Simulation summary

1. Sr3PCl3 (Pm-3m, #221): DFT (r2SCAN) incompressibility 37 GPa
2. SnGe12Si3 (P3m1, #156), biaxially strained by -3% in the (0001) plane: PET-MAD-S 1.6 (machine-learned potential) E_strain 20.35 meV per atom, average of the two in-plane principal stresses (tension taken as positive) -4.963 GPa
3. Ru2TiMoSi4 (ruthenium titanium molybdenum silicide) (Pm, #6): DFT (PBEsol) (remark: doubtful) ρ(300 K) 156.7 μΩ cm
4. CaLaAg2As2 (calcium lanthanum silver arsenide) (P-3m1, #164): r2SCAN+SOC density of states within about 0.2 eV of the Fermi energy 0.347 states/eV per atom